compound & system & theory & remark & result \\
\hline
α-cristobalite SiO$_2$(101) slab with single (Q3) silanols at a coverage of 4.9 nm⁻² & C atom (in C6H6N; bonded to H and 2 C; one of 5 alike) of the adsorbed product of the step OH* + aniline → NHPh* + H2O, surface concentration Γ = 0.61 nm⁻² & r²SCAN on r²SCAN+rVV10 geometries & the product may have lower forms & ground-state Bader charge of C 0.03 e; Bader charge of C with the core hole (hole charge included) -1.25 e; change in adsorbate Bader electron population from the ground state to the core-hole state (overestimates electron transfer) 0.10; range of initial-state C 1s core-level shifts among like atoms (max − min) 0.30 eV \\
bare non-crystalline Al$_2$O$_3$ & Cl atom (in Cl3Ti; bonded to Ti, and to Al of the surface) of reacted TiCl4 (split into Cl3Ti (on Al and O) and Cl (on Al)), surface concentration Γ = 0.90 nm⁻² & r²SCAN ΔSCF on r²SCAN+rVV10 geometries & its lab check passed, but had no case like this; one small patch, and a learned potential made the glass; other products may be lower & Cl 2p3/2 binding energy (referenced to the vacuum level of the adsorbate-free surface, calibrated to one measured line) 205.85 eV \\